Computed values

HSE06 gives the point defect Oᵢ in 4H-silicon carbide (4H polytype, charge +1, spin 1/2, about Cs symmetry, nucleus: C with 4 Si at 1.87 to 1.90 Å, 3.01 Å from the atom with the most spin, mean of 2 alike) a ¹³C Fermi contact term a of 15.6 MHz, a ¹³C anisotropic hyperfine parameter b (A∥ = a + 2b) of 2.72 MHz, a Voronoi spin population of the atom of 0.023 electrons, an integrated s spin density inside the atomic PAW sphere of 0.003 electrons and a p-projected spin magnetization within the atom's PAW sphere of 0.013 electrons.